Simulation summary

cubic MoNb3 (Fm-3m), neutral V_Nb (next to 8 Nb), 32-atom supercell by MS-B86bl => density of electronic states g(E) within roughly 0.4 eV on either side of the Fermi level 1.073 states/eV per atom